Calculated properties

atomic H adsorbed on Ru(0001) precovered with 3.9 O per nm², 1.02 nm² cell by rev-vdW-DF2 → minimum adsorbate–surface H–Ru distance 1.88 Å